First-principles data

* Si(100)-(2×1):H with one H bonded to each Si of every dimer, band of the C-C stretch of CH bonded to two C and Ru (the higher in wavenumber of 2 such; 2 modes per cell) at the reacting site after the step Si-H* + RuCp2 → Si-Ru(C5H5)* + CpH, 1.2 nm² cell: r2SCAN+rVV10 (remark: the product may have lower forms) mean length of the bonds involved in the stretch 1.431 Å, bond-parallel Cartesian force constant k_∥ between the two bonded atoms 27.5 eV/Å², weight of the assigned motion in the band 68 %
* α-cristobalite SiO2(101) with 4.9 single silanols per nm², band of the O-H stretch of weakly hydrogen-bonded OH bonded to Si (the lower in wavenumber of 2 such; one mode per cell) at the reacting site after the step Hf-O-H* + HfCl4 → Hf-O-HfCl3* + HCl (earlier: HfCl4 binds at O-H and loses Cl as HCl, then H2O replaces the grafted group's Cl with OH, releasing HCl (three times)), 1.6 nm² cell: PBEsol (remark: the product may have lower forms) mean length of the bonds involved in the stretch 0.988 Å